| Compound | Symmetry | System | Functional | Remark | Result |
|---|---|---|---|---|---|
| Ca2HfZrSbP3 | Pm, #6 | - | PET-MAD-S 1.6 (machine-learned potential) | without LO-TO splitting | top zone-centre optical mode 312 cm-1 |
| XeF2 | I4/mmm, #139 | external pressure of 6 GPa | r2SCAN+D3(BJ) | without LO-TO splitting | top zone-centre optical mode 507 cm-1 |
| Cu2Zn3 | R-3m, #166 | - | DFT (PBEsol) | - | volume 13 Å³/atom |
| Al2IBr | C2/m, #12 | - | rVV10 | doubtful: the gap is so narrow that the bands may be inverted | electron band mass 0.48 mₑ |
| Ba2TiPbO6 | Amm2, #38 | - | AM05 | - | direction-averaged hole mass m_h (harmonic mean) 1.276 mₑ |
| TiMo2Ga9 | Fmmm, #69 | - | PET-OMat-S (machine-learned potential) | - | ΔH_f -0.2 eV per atom |
| Ag2Al2SeS3 | C2, #5 | - | TPSSh | - | calculated band gap 2.6 eV |
| alpha-V2O5 | Pmmn, #59 | +3% uniaxial deformation along [010] | r2SCAN meta-GGA | - | longest center-to-vertex distance in the V coordination polyhedron 2.087 angstrom; average lateral strain -1.800 % |